Simulation summary

[DFT-PBEsol] Ba2YO3F in P4/nmm: calculated Eg = 3.42 eV
[r2SCAN+SOC] InAgPtPd in I4/mmm, tetragonal: calculated Eg = 0.00 eV
[DFT-HSE06] SnSrO3 in Cmcm, orthorhombic, [100] axis strained uniaxially by +0.8%: calculated Eg = 4.03 eV [experimental value: unstrained SnSrO3 (perovskite, Pnma): optical gap 4.06 eV]
[DD-PBE0] quartz (SiO2) in P3221, trigonal: calculated Eg = 10.04 eV [experimental value: band gap 9.0 eV (quartz, approximate)]